First-principles data

formula  symmetry  theory  heat of formation [eV per atom]  expt.
ZrIrAl5  P4/mmm  r2SCAN  -0.69  -
Ti3NbIn2N2  P3m1  PBEsol  -1.10  -
CsCl-type YSb  Pm-3m  r2SCAN  -0.95  YSb (NaCl type, Fm-3m): formation enthalpy = -53 kcal/mol
Fe3Ni12Zn  P4/mmm  r2SCAN  -0.13  -
LaNi2Al3  P6/mmm  r2SCAN  -0.59  -
Ni3Ir13  Amm2  r2SCAN  0.07  -
Lu2MnSn2  P4/mbm  r2SCAN  -0.51  -
NaHoCl4  P-1  r2SCAN+rVV10  -2.52  -